Compound & Symmetry & System & Functional & Remark & Result \\
\hline
C$_{10}$H$_{6}$O$_{6}$ & C2/c & at 1.5 gigapascals & rVV10 & doubtful & hole mass (harmonic mean over directions) 2.438 m_e \\
Ta5Sb & P2/m & - & DFT-PBEsol & - & density of states within about 0.2 eV of the Fermi level 0.656 states/eV per atom; shear modulus (Hill average) 67.14 GPa; Young's modulus (Hill average) 181.1 GPa; Poisson's ratio (Hill average) 0.348; longitudinal speed of sound in a polycrystal 4.284 km/s; transverse speed of sound in a polycrystal 2.066 km/s \\
Be$_{3}$Ge$_{4}$MgP$_{8}$ & C2 & -2.25% (001) biaxial strain & DFT-PBEsol & - & volume 17.8 Å³ per atom \\
rock salt NpS & - & - & DFT-HSE06 & - & magnetic moment 2.03 μB per atom \\
Cs$_{2}$F$_{6}$Ir & P$\bar{3}$m1 & - & DFT-HSE06 & - & magnetic moment 0.11 μB per atom \\
O$_{6}$Pb$_{2}$WZn & I4/m & at 3 gigapascals & DFT-r2SCAN & - & volume 12.6 Å³ per atom \\
Ga$_{4}$N$_{3}$P & Cm & - & DFT (LDA) & - & volume 13.4 Å³ per atom \\
C$_{9}$H$_{9}$ClO$_{3}$ & P2$_{1}$ & at 1 gigapascals & rVV10 & doubtful: two programs disagree under rVV10 & electron effective mass 6.09 electron masses \\